{"compound": "4H-SiC", "space_group": "P63mc", "system": "B on Si's site next to F on C's site, 4H polytype, charge +1, spin 1/2, on the hexagonal site of Si and the quasi-cubic site of C, about C1 symmetry, nucleus: F with 2 Si at 1.83 to 1.85 Å, part of the defect, 2.57 Å from the atom with the most spin", "method": "HSE06", "remark": "this charge is never the stable one; in a test radical the isotropic part was over 25% off the all-electron value", "isotropic part of the fluorine-19 hyperfine coupling [MHz]": 1452, "anisotropic hf coupling A_aniso of ¹⁹F (A∥ = A_iso + 2A_aniso) [MHz]": 51.1}
{"compound": "ordered In0.5Al0.5P", "space_group": "P-4m2, No. 115", "system": "Ni interstitial (Ni_i)", "method": "r2SCAN with HSE06 band edges", "remark": "a lower state may be missing; a further charge may be stable; a charge may not be stable", "highest stable charge state [e]": 2}